DFT results

According to r²SCAN+rVV10, BaO·2H2O [P4mm] has a calculated least direct gap of 5.15 eV. At the r²SCAN+rVV10 level, H$_5$BNCl [Cmc2$_1$] shows a density of 1.39 g/cm³, an energy above competing phases of 25 meV/atom and a cohesive energy of 3.56 eV/atom. According to r2SCAN meta-GGA, NdCu₂Ge₂ [I4/mmm, tetragonal] has a density of 7.94 g/cm³, an energy above competing phases of -82 meV/atom and a states at Fermi level of 0.24 per eV per atom. At the DD-RSH-CAM with spin-orbit coupling level, ZnSO$_4$ [I$\bar{4}$] shows a calculated band gap of 10.14 eV. At the r²SCAN+U+rVV10 level, Rb$_2$CrTiCl$_6$ [C2] shows a formation energy of -1.92 eV/atom. According to DFT (PBE), Gd$_2$NCl$_3$ [C2/c] has a magnetic moment of 0.00 μB/atom. At the r²SCAN+rVV10 level, Cs$_2$Pt$_3$Se$_4$ [Fmmm] shows a formation energy of -0.81 eV/atom. According to r²SCAN+rVV10, CsKSr2Cl6 [Immm] has a magnetic moment of 0.00 μB/atom. At the r²SCAN+rVV10 level, Na$_2$CuBe$_3$P$_3$ [P6$_3$/mmc] shows a shear modulus of 32.9 GPa and a Young's modulus of 84.1 GPa. According to r²SCAN+rVV10, NaTlCr2Cl6 [R3] has a magnetic moment of 0.80 μB/atom. According to r2SCAN meta-GGA, HgTl [Pm-3m] has a density of 11.94 g/cm³, an energy above competing phases of 8 meV/atom, a cohesive energy of 1.29 eV/atom and a states at Fermi level of 0.53 per eV per atom. When AgCl (Fm-3m) is measured, the formation enthalpy is -127 kJ/mol (298.15 K). According to r2SCAN meta-GGA, AgCl [R3m] has a formation energy of -0.60 eV/atom. At the r²SCAN+U level, LaMn$_6$O$_{12}$ [R$\bar{3}$] shows a density of 5.52 g/cm³. According to HSEsol, TlCu2Te2 [I4/mmm] has a density of 8.20 g/cm³ and an energy above competing phases of -11 meV/atom. At the HSE06 hybrid DFT level, Na$_2$CaSc$_2$O$_5$ [Cm] shows a calculated least direct gap of 5.70 eV and a density of 3.56 g/cm³. Experiment gives Na2O2 (P-62m) a density of 2.61 g/cm³. At the r2SCAN meta-GGA level, Na2O2 [Immm] shows a density of 2.51 g/cm³, an energy above competing phases of 10 meV/atom and a cohesive energy of 3.15 eV/atom.